Formula; Symmetry; Functional; Remark; Polycrystalline shear wave velocity [km s⁻¹]; Debye temperature from elastic constants [K]
SnTiZnMgO6; R3; DFT-PBEsol; -; 3.359; 506.2
W2SiGe; P2/m; hybrid DFT (HSE06); -; 2.424; 329.9
SnTiO3; P21/m; DFT-PBEsol; -; 2.335; 318.8
SnThK2SeS3; Pm; PET-MAD-S 1.6+D3(BJ) (machine-learned potential); -; 2.363; 255.7
InAl3Ag4Mg2Sr2; Cm; PET-MAD-S 1.6 (machine-learned potential); -; 2.263; 264.1
Pt4Co; I4/m; DFT-PBEsol; -; 2.222; 306.1
AlIn2BSb4; Amm2; DFT-PBEsol; -; 2.175; 236.2
Ni2HfSi2; Fmmm; DFT-PBEsol; -; 3.123; 439.3
AuKSeS; Pmc2_1; SevenNet-0 (machine-learned potential); -; 1.074; 118.7
Co4Lu3YC4; I-42m; MACE-MPA-0 (machine-learned potential); -; 2.505; 344.1
Sb2GeO5; Cmc2_1; DFT-PBEsol; -; 2.370; 325.4
Mg3Hf3Cu3ZnIn2; Imm2; PET-MAD-S 1.6 (machine-learned potential); -; 2.165; 276.5
In5P4As; I-4m2; DFT-PBEsol; -; 2.504; 281.1
InMoCa2N; P4/mmm; DFT-PBEsol; -; 3.100; 380.5
NaK5O2S; Cm; DFT-PBEsol; -; 1.995; 219.5
Na7KSe4; P-43m; DFT-PBEsol; -; 2.175; 239.5
InZn2Cu3Hf3Mg3; Imm2; PET-MAD-S 1.6 (machine-learned potential); -; 2.363; 306.1
Ag3Au3O4; R-3m; DFT-PBEsol; -; 1.081; 144.7
Al2YScN4; P2/m; DFT-PBEsol; -; 5.181; 780.9
Hg6S2Te3Se; P1; Stillinger-Weber (force field); -; 1.434; 155.1
Pd3Si; C2/m; DFT-PBEsol; -; 2.391; 331.9
V3Li2NaO6; Cm; DFT-PBEsol; -; 4.950; 797.7
InAlMn; Imma; PET-OMat-S (machine-learned potential); not the ground state; 3.079; 385.1
Zn5CdTe5Se; Cm; PET-MAD-S 1.6 (machine-learned potential); -; 1.978; 215.1
Sn4Re; I4/mmm; DFT-PBEsol; -; 2.099; 239.9
PbHg3S4; P-43m; DFT (LDA); -; 0.847; 95.89
PdFeScZr; I4/mmm; PET-OMat-S (machine-learned potential); -; 2.480; 322.6
Ba2Se2S; P-1; DFT-PBEsol; -; 1.762; 186.0
Ca4NSbTe; Cmcm; DFT-PBEsol; -; 2.848; 320.2
Cu2Ag2Ti3Zr; I4mm; PET-OMat-S (machine-learned potential); -; 2.490; 325.6
Zr3HfY4Sb4; C2/m; SevenNet-0 (machine-learned potential); -; 1.895; 216.0
NaSe3; Imm2; DFT-PBEsol; -; 1.298; 148.7